Calculated properties

The neutral Hf_Te defect (site 4 of 4) in Hf3TiSe4Te4 in P3m1 (36-atom supercell, referenced to the pure elements) was studied in r²SCAN+D3(BJ), where its formation energy equals 3.71 eV. Within SCAN, a neutral Li interstitial in Li2SrAsH in Cmcm (40-atom cell, from the pure elements) (remark: doubtful: it includes the strain energy of another functional's geometry) is found to have a formation energy of 1.95 eV. A neutral Ag-on-Au antisite (next to 8 Au and 4 Cu) in Au5Ag2Cu in C2/m (32-atom cell, from the pure elements) was studied in vdW-DF (remark: doubtful: it includes the strain energy of another functional's geometry), where its formation energy equals -0.09 eV. A neutral O vacancy (next to 2 Zn) in Sr2ZnO3 in Immm (30-atom cell, from the pure elements) was studied in r²SCAN, where its formation energy equals 4.67 eV. A neutral Si-on-Mn antisite in MnAlSi in Pnma (24-atom cell, from the pure elements) was studied in r²SCAN, where its formation energy equals 4.51 eV. The neutral W_Co defect (next to 2 Co, 6 Rh, 2 Ti and 2 W) in TiWRh3Co3 in P-4m2 (32-atom supercell, referenced to the pure elements) was studied in r²SCAN, where its formation energy equals 0.88 eV. Within MACE-MPA-0 (machine-learned potential), the neutral Hf_Zr defect in HfZr2V2N5 in R-3m (40-atom supercell, referenced to the pure elements) is found to have a formation energy of -0.33 eV. Within PET-OMAD-S (machine-learned potential), a neutral Cu vacancy (12-fold site) in MgCu5 in P6/mmm (36-atom cell, Cu-rich) is found to have a formation energy of 1.02 eV. The neutral V_Ba defect (site 1 of 2) in Ba3SiO in Imma (30-atom supercell, referenced to the pure elements) was studied in MS-PBEl (remark: doubtful: it includes the strain energy of another functional's geometry), where its formation energy equals 1.74 eV. The neutral H_i defect in A15 W3Si (32-atom supercell, Si-rich conditions) was studied in r²SCAN+D3(BJ)+SOC, where its formation energy equals 1.38 eV. Within HSE06, a neutral C vacancy (next to 1 Hf, 3 W and 2 Zr) in HfZrW2C4 in C2/m (32-atom cell, from the pure elements) (remark: doubtful: it includes the strain energy of another functional's geometry) is found to have a formation energy of 0.22 eV. Within LDA, a neutral N-on-C antisite (site 1 of 2) in Ti2CN in P-1 (24-atom cell, from the pure elements) (remark: doubtful: it includes the strain energy of another functional's geometry) is found to have a formation energy of -2.49 eV.